Computed values

With r2SCAN+rVV10, we obtain for MoO3(100) (Pnma) on LaN(100) (Fm-3m) a work of separation W_sep of 1.42 J/m2, a shortest interatomic distance across the interface of 2.63 Å and a dipole-induced potential shift at the interface of 4.00 eV. Calculations on InGaN2(110) (Pmc21) [wurtzite (10-10)] on BaSiO3(001) (P212121) with r2SCAN+rVV10 yield a work of separation W_sep of 1.40 J/m2, a shortest interatomic distance across the interface of 1.97 Å and a dipole-induced potential shift at the interface of 1.78 eV. Calculations on a ZrSiS(001) (P4/nmm)/BaGeO3(001) (P212121) stack with r2SCAN+rVV10 with HSE06 band edges (remark: this method failed a lab check: a barrier's change between two metals on one substrate) yield an electron Schottky barrier of 1.93 eV and a hole Schottky barrier of 3.57 eV. With r2SCAN+rVV10, we obtain for 1L-WSTe/1L-SnSb2Te4 an adhesion energy of 16.3 meV Å⁻², a d_int of 3.82 Å and an interface dipole (ID) of -0.121 eV. Calculations on 1L-MoxW1−xTe2 (x = 0.75)/1L-PtSe2 with r2SCAN+rVV10 with HSE06 band edges (remark: this method failed a lab check: barrier for holes) yield a valence band offset of PtSe2 with respect to Mo0.75W0.25Te2 of -0.703 eV. Calculations on UZnAs2 (space group #129) with r2SCAN (remark: the magnetic order is undecided) yield a magnetization M of 0.77 μB/atom. Calculations on Fm-3m Al(100) on Fm-3m MgS(100) with r2SCAN+rVV10 with HSE06 band edges (remark: this method failed a lab check: a barrier's change between two metals on one substrate) yield an electron Schottky barrier of 1.72 eV and a hole Schottky barrier of 2.11 eV. Calculations on RuAl(110) bonded to HfO2(101) (tetragonal zirconia type) with r2SCAN+rVV10 yield a metal–substrate distance of 1.53 Å. Calculations on SrNbO3(010) (Pnma) on Co2MnGe(100) (Fm-3m) with r2SCAN+rVV10 yield a work of separation W_sep of 1.90 J/m2, a shortest interatomic distance across the interface of 2.04 Å and a work function difference (SrNbO3 minus Co2MnGe) of -1.87 eV. Calculations on the Ca3BiN(110) (Pm-3m)/Ca3SnO(110) (Pm-3m) heterojunction with r2SCAN+rVV10 with HSE06 band edges yield a valence band offset of Ca3BiN with respect to Ca3SnO of -0.432 eV and a conduction band offset of Ca3BiN with respect to Ca3SnO of 0.0360 eV. With r2SCAN+rVV10, we obtain for PbI2 on In2Se3-oct an adhesion energy of 10.1 meV Å⁻², a d_int of 3.59 Å and an interface dipole (ID) of -0.103 eV. Calculations on a Ba3Ca electrode on amorphous ZrO2 with r2SCAN (remark: a learned potential made the glass) yield an electrode work function (WF) after interface cleavage of 2.50 eV. With r2SCAN+rVV10 with HSE06 band edges, we obtain for the GeTe(110) (Fm-3m)/TiO2(110) (P42/mnm) heterojunction, lattice match 2 a valence band offset of GeTe with respect to TiO2 of 3.21 eV and a conduction band offset of GeTe with respect to TiO2 of 0.119 eV. Calculations on the RbSmS2(10-11) (R-3m)/Sb2Te3(0001) (R-3m) heterojunction, lattice match 2 with r2SCAN+rVV10 with HSE06 band edges (remark: 4f levels left out) yield a valence band offset of RbSmS2 with respect to Sb2Te3 of -0.834 eV and a conduction band offset of RbSmS2 with respect to Sb2Te3 of 2.04 eV. With r2SCAN+rVV10, we obtain for Pmmn CuTe(001) on R32 Ni3Se2(01-12) a work of separation W_sep of 0.240 J/m2, a shortest interatomic distance across the interface of 3.49 Å and a work function difference (CuTe minus Ni3Se2) of -0.234 eV. With DD-r2SCANH with spin-orbit coupling, we obtain for orthorhombic zinc germanium dinitride a lowest direct band-to-band transition energy minus band gap in DD-r2SCANH of 0.00 eV. Calculations on the NaI(100) (Fm-3m)/ZnSnSb2(100) (I-42d) heterojunction with r2SCAN+rVV10 with HSE06 band edges yield a valence band offset of NaI with respect to ZnSnSb2 of -1.73 eV and a conduction band offset of NaI with respect to ZnSnSb2 of 2.38 eV. With r2SCAN+rVV10, we obtain for P-3m1 BaMg2As2(10-11) on Cmce Ba2PdF6(111) a work of separation W_sep of 0.629 J/m2, a shortest interatomic distance across the interface of 1.90 Å and a dipole-induced potential shift at the interface of 1.32 eV. With r2SCAN+rVV10 with HSE06 band edges, we obtain for an Ir(111) (Fm-3m)/B6P(10-11) (R-3m) stack, lattice match 2 (remark: this method failed a lab check: a barrier's change between two metals on one substrate) an electron Schottky barrier of 1.74 eV and a hole Schottky barrier of 1.46 eV. Calculations on P-4m2 InGaAs2(001) [zincblende (100)] on Pm-3m BaSnO3(100) with r2SCAN+rVV10 yield a work of separation W_sep of 1.44 J/m2, a shortest interatomic distance across the interface of 1.85 Å and a dipole-induced potential shift at the interface of -0.180 eV. Calculations on the SrTiO3(100) (Pm-3m)/CuBSe2(101) (I-42d) heterojunction with r2SCAN+rVV10 with HSE06 band edges yield a valence band offset of SrTiO3 with respect to CuBSe2 of -2.41 eV and a conduction band offset of SrTiO3 with respect to CuBSe2 of -1.42 eV. With r2SCAN+rVV10, we obtain for Mg4OSe3 (space group #31) a work of adhesion to Ag(111) (r2SCAN+rVV10) of 0.78 J/m2, a γ_int with Ag(111) (r²SCAN+rVV10) of 1.05 J/m2 and a ratio of work of adhesion to work of cohesion for the interface with Ag(111) (DFT, r2SCAN+rVV10) of 0.33. With HSE06, we obtain for PbGa2O4 (space group #40) a computed E_g^dir of 4.80 eV and a computed band gap with SOC of 4.54 eV. Calculations on ZrMo2(110) (Fd-3m) on In4Te3(010) (Pnnm) with r2SCAN+rVV10 yield a shortest interatomic distance across the interface of 2.83 Å and a dipole-induced potential shift at the interface of -0.592 eV. With r2SCAN+rVV10, we obtain for TiAl3(001) (I4/mmm) on CuGaO2(01-12) (R-3m) (remark: this method failed a lab check: work of separation) a work of separation W_sep of 2.06 J/m2. Calculations on amorphous Ti0.8Zr0.2O2 on GaN with dielectric-dependent PBE0 (remark: a learned potential made the glass) yield a computed forbidden gap width of the dielectric of 4.78 eV. With r2SCAN+rVV10, we obtain for Pm-3m PrB6(111) on P-3m1 La2O2S(0001) a shortest interatomic distance across the interface of 1.53 Å and a dipole-induced potential shift at the interface of 1.19 eV. With HSE06+SOC, we obtain for In0.125Al0.375Ga0.5As/AlAs on AlAs(001) a conduction band offset of AlAs with respect to In0.125Al0.375Ga0.5As of -0.115 eV, a valence band offset of In0.125Al0.375Ga0.5As with respect to AlAs of 0.437 eV, a computed band gap of In0.125Al0.375Ga0.5As of 1.67 eV and a computed band gap of AlAs of 1.99 eV. Calculations on ordered CdTe0.25S0.75 (space group #121) with r2SCAN yield an incompressibility of 54 GPa. With HSE06+SOC, we obtain for the Ge/InxGa1−xP (x = 0.4375) heterojunction, pseudomorphic on Zn0.5625Cd0.4375S(110) (remark: this method failed a lab check: barrier for electrons) a conduction band offset of In0.4375Ga0.5625P with respect to Ge of 0.369 eV. Calculations on LiRhO2(0001) (R-3m) on Ta3N5(001) (Cmcm) with r2SCAN+rVV10 yield a work of separation W_sep of 2.09 J/m2, a shortest interatomic distance across the interface of 1.89 Å and a dipole-induced potential shift at the interface of -2.48 eV. With HSE06 with r2SCAN's spin-orbit shift, we obtain for arsenene on SnSb2Te4 a computed band gap of SnSb2Te4 of 0.585 eV and a computed band gap of arsenene of 2.12 eV.